1. CH<sub>3</sub>OH* → CH<sub>3</sub>* + OH* on Mo(110) precovered with 5.3 Cl atoms/nm², 1.12 nm² cell: r2SCAN+rVV10//rev-vdW-DF2 (remark: the same calculation in rev-vdW-DF2 missed its lab check on clean surfaces' barriers; the layer rearranges into a higher form than its reference, and a lower one may exist; a structure isn't fully relaxed; a lower path, on which other bonds change too, may exist) reverse activation barrier from the separately adsorbed products 2.56 eV
2. MoSi<sub>2</sub> (No. 139), vacancy-mediated migration of Cr, on Mo's site, paired with a vacancy of Mo, rich limits set by the pure elements or spontaneous vacancies, ignoring other compounds: RPBE on r2SCAN geometries (remark: the same calculation in r2SCAN missed its lab check; may not be converged with the cell's size; an upper bound; diffusion in real samples may be far faster) activation energy of diffusion with equilibrium vacancies (Mo-rich) 9.40 eV, activation energy of diffusion with equilibrium vacancies (Si-rich) 8.02 eV
3. gas-phase reaction Hf(CH3O)(MeCp)2(CH3) + Si(O)(OSiH3)2 → Hf(OSi(OSiH3)2(cyclo[C(CH3)CHCHCHCH]))(CH3O)(MeCp)(CH3), second reactant: a molecular model of a silanone, which is an Si=O; surface modeled: silica: r2SCAN-D4//ωB97X-D3(BJ) (remark: not checked against measurements) reaction enthalpy at 298 K -240.9 kJ/mol
4. amorphous In-Ga-O with In:Ga = 1:2, In atom (bonded to 5 O; to 6 O without the defect; 3.08 Å from the defect) at an O vacancy holding one H (charge +1; as H on metal; the missing O was bonded to 3 Ga; nearest metals Ga at 1.9 Å, Ga at 1.9 Å, Ga at 2.6 Å, In at 3.2 Å and Ga at 3.3 Å): HSE06 on r2SCAN geometries (remark: such values missed their lab check, which had only other elements; a learned potential made the glass) quadrupole coupling C_Q of ¹¹⁵In -410 MHz
5. zinc-blende Si<sub>0.5</sub>Ge<sub>0.5</sub>, interstitial vanadium atom, an ordered alloy, charge +2, spin 3/2, about Td symmetry, nucleus: Ge with 4 Si at 2.39 to 2.40 Å, 4.91 Å from the atom with the most spin, mean of 4 alike: HSE06 net spin on the atom (in its Voronoi cell) 0.017 electrons, net s spin on the atom (in its PAW sphere) 0.003 electrons, net p spin on the atom (in its PAW sphere) 0.008 electrons, net d spin on the atom (in its PAW sphere) 0.001 electrons
6. 7-cation-layer free-standing (100) slab of NaCl-type MgO (Fm-3m), 3×3 cell, bare, doped with 1 Be for Mg per 79 Å² cell, dopants in the second cation layer: LDA on r2SCAN+rVV10 geometries (remark: the same calculation in r2SCAN+rVV10 missed its lab check) segregation energy from the film's middle (negative if favorable) -0.105 eV per Be
7. interstitial H near the interface of SiO2 on relaxed Si0.5Ge0.5(001), 8.6 Å into the Si0.5Ge0.5 from interface 1, bonded to 2 Si at charge +1, bonded to 1 Si at charge -1: r2SCAN (remark: one site in one model; one charge is only metastable; the same calculation in HSE06 missed its lab check) transition level above valence band of Si0.5Ge0.5 (0/-1) -0.03 eV
8. bilayer of GaSe-type Ga2SSe (S-Ga-Ga-Se from the bottom) on SnS2 sliding from AbC AbbA to AbC BccB stacking, sites lettered from the bottom, anions in capitals, strained to a common lattice: r2SCAN+rVV10 (remark: not checked against measurements) interlayer binding energy (in AbC BccB stacking) 15.28 meV/Å², sliding barrier (out of AbC BccB stacking) 15.68 meV per unit cell, sliding barrier per area (out of AbC BccB stacking) 1.352 meV/Å², sliding barrier (out of AbC AbbA stacking) 14.84 meV per unit cell
9. N<sub>2</sub>H<sub>4</sub>* → 2 NH<sub>2</sub>* on Ir(211) with 1.6 EtCp/nm² preadsorbed, 1.82 nm² cell: harmonic transition-state theory on rev-vdW-DF2 (remark: this method missed its lab check on clean surfaces' barriers) log10 of the forward rate constant in s⁻¹ (200 °C) 11.8, log10 of the forward rate constant in s⁻¹ (300 °C) 12.1, log10 of the forward rate constant in s⁻¹ (400 °C) 12.3, log10 of the backward rate constant in s⁻¹ (300 °C, per site at unit coverages) -10.2
10. gaseous V(NtBu)Cl3, name: (tert-butylimido)trichlorovanadium: G0W0@ωB97X-D3(BJ)//ωB97X-D3(BJ) (remark: not checked against measurements) binding energy of occupied level 13 (counted from the highest, with levels of like energy grouped) 16.4 eV, binding energy of occupied level 14 (counted from the highest, with levels of like energy grouped) 18.6 eV, binding energy of occupied level 15 (counted from the highest, with levels of like energy grouped) 23.1 eV, binding energy of occupied level 16 (counted from the highest, with levels of like energy grouped) 23.9 eV, binding energy of occupied level 17 (counted from the highest, with levels of like energy grouped) 24.5 eV, binding energy of occupied level 18 (counted from the highest, with levels of like energy grouped) 27.8 eV
11. low-density a-InGaZnO<sub>4</sub> model with ρ = 4.75 g·cm⁻³, H atom (neighbours Ga at 1.61 Å (which has 3 O), Ga at 1.91 Å (4 O); nearest O at 2.31 and 2.47 Å) at an O vacancy with one H 4.1 Å away (charge 0; as H on metal; the missing O was bonded to 1 In and 2 Ga; the metals nearest to the vacant site are In at 1.7 Å, Ga at 2.3 Å, Zn at 2.3 Å, Zn at 3.8 Å and Ga at 3.8 Å): r2SCAN (remark: a learned potential made the glass; this form is never the stable one in HSE06) net s spin on the atom (in its PAW sphere) 0.004 electrons
12. lanthanum-doped Hf<sub>0.75</sub>Zr<sub>0.25</sub>O<sub>2</sub> in the polar Pca2_1 phase, La on 6.25% of cation sites with compensating V_O on 1.56% of O sites, stress-free, one quasi-random Hf23Zr7La2O63 cell: HSE06 on r2SCAN+rVV10 geometries (remark: not checked against measurements) computed band gap (counting any defect levels) 5.1 eV